Computed values

| Crystal | Symmetry | Theory | Sc–Ga nearest-neighbor distance [angstrom] | Sc–In nearest-neighbor distance [angstrom] | Ca–Ga nearest-neighbor distance [angstrom] |
|---|---|---|---|---|---|
| Ca-Sc-In-Ga compound CaScInGa | P4mm | r2SCAN | 2.91 | 3.09 | 3.17 |